Calculated properties

Calculations on the neutral hydrogen interstitial in trigonal CrZrHfN3 in P3m1, no. 156 (24-site supercell, all Δμ = 0 relative to the elemental phases) with PBE yield a defect formation energy of 1.53 eV.
With PBE, we obtain for a tetragonal MoZrTe8(100) slab in P422, no. 89 (thickness t = 6.5 Å) a work function of 4.59 eV.
With MACE-MPA-0 (machine-learned potential), we obtain for 2H-Si0.5Ge0.5 an energy of formation of 0.03 eV per atom.
Calculations on a 2D sheet of ordered SnSe0.5S0.5Te with RPBE+D3 yield a work function of 5.05 eV.